{"formula": "Sr3Zn3In2", "sg": "#63", "xc": "r2SCAN meta-GGA", "average volume per atom [Å^3/atom]": 28}